{"compound": "In3AlAs2Sb2", "space_group": "P3m1", "method": "DFT-PBEsol", "softest optical mode frequency at q = 0 (negative if unstable) [cm-1]": 25.90}
{"compound": "Cs2IrOCl5", "space_group": "Cmcm", "system": "(001) facet, 4.3 Å thin film", "method": "DFT-PBEsol", "net spin moment [μB per atom]": 0.22}
{"compound": "full-Heusler MnCo2Ge", "system": "Be_Mn, 1 of 8 replaced", "method": "DFT-PBEsol", "substitution energy E_sub [eV]": -0.12}
{"compound": "Mg3In2SnO8", "space_group": "Cm", "system": "V_Mg^0 (site 1 of 3), 28-atom cell, μi = μi(pure element)", "method": "DFT-PBEsol", "energy of formation [eV]": 8.73}